First-principles data

| Compound | Case | Theory | Guest diffusion barrier [RT] | log10 KH (KH in mmol/g/bar) |
|---|---|---|---|---|
| SiO2 with the LAU topology at 335 K and 0.8 bar | Xe, single gas | VASP (rev-vdW-DF2) | 10.6 | 1.54 |